Simulation summary

DFT (r2SCAN) run on baddeleyite-type hafnium(IV) oxide, carbon-on-oxygen substitution complexed with a calcium-on-hafnium substitution (C_O–Ca_Hf), charge +2, on the O site with 3 Hf at 2.04 to 2.14 Å finished: Bader effective charge of an individual O atom at a distance of 2.9 Å from the defect center = -1.34 e, Bader effective charge of an individual O atom at a distance of 3.1 Å from the defect center = -1.34 e, average net Bader charge of 2 oxygen atoms at a distance of 3.2 Å from the defect centre = -1.33 e, Bader effective charge of an individual O atom at a distance of 3.3 Å from the defect center = -1.32 e, Bader effective charge of an individual O atom at a distance of 3.5 Å from the defect center = -1.30 e, Bader effective charge of an individual O atom at a distance of 3.7 Å from the defect center = -1.33 e